Computed values

[rev-vdW-DF2] Zn(C2H5)2 adsorbate on Ir(111) predosed with 1.9 hfac per square nanometre, 1.61 nm² cell, hfac: hexafluoroacetylacetonate: shortest Zn–Ir bond length between adsorbate and surface = 2.39 Å, shortest C–Ir bond length between adsorbate and surface = 2.19 Å, maximum Zn-C bond length within the adsorbate = 2.32 Å, Zn–H bond distance in the adsorbate = 1.82 Å, C–H bond distance in the adsorbate = 1.15 Å, d_max(C-C) within the adsorbate = 1.52 Å